First-principles data

Cu2SnTaTe5 (#81) by r2SCAN+rVV10 => E_form -0.2 eV per atom
GaAl2BN4 (P21) by r2SCAN meta-GGA => E_form -1.2 eV per atom
Zn2MnSnO6 (C2) by r2SCAN+U+rVV10 => E_form -1.8 eV per atom
LaCuSiTe4 (#40) by r2SCAN+rVV10 => E_form -0.7 eV per atom
Sr9La6Al6Re2Tc2O35 (#12) by r2SCAN meta-GGA => E_form -3.1 eV per atom
Y3MnO6 (P1) by r2SCAN+U => E_form -3.4 eV per atom
Fe2GeO5 (#14) by r2SCAN meta-GGA => E_form -1.7 eV per atom
ScWCu2C (#2) by r2SCAN meta-GGA => E_form -0.3 eV per atom
Y6CrGe (Pmmn) by r2SCAN meta-GGA => E_form -0.2 eV per atom
LiNbMoB6 (#194) by r2SCAN meta-GGA => E_form -0.6 eV per atom
LaTa4O12 (#229) by r2SCAN meta-GGA => E_form -3.1 eV per atom
Ga2HfO5 (#15) by r2SCAN meta-GGA => E_form -2.7 eV per atom
ZnNiZrO5 (#129) by r2SCAN+U => E_form -1.8 eV per atom
Zr2AuIn2 (#141) by r2SCAN meta-GGA => E_form -0.4 eV per atom
CsRb3CaCr3Br6Cl6 (R-3) by r2SCAN+rVV10 => E_form -1.8 eV per atom
LaFe2Co11 (#127) by r2SCAN meta-GGA => E_form 0.0 eV per atom